First-principles data

non-crystalline InGaZnO4, Zn atom (bonded to 4 O; 2.52 Å from the defect) at an O vacancy (charge +2; the missing O was bonded to 2 In, 1 Ga and 1 Zn; nearest metals In at 2.3 Å, In at 2.3 Å, Zn at 2.5 Å, Ga at 2.9 Å and Ga at 3.2 Å)
functional: HSE06 on r2SCAN geometries
remark: such values missed their lab check; a learned potential made the glass
⁶⁷Zn C_Q: -37.6 MHz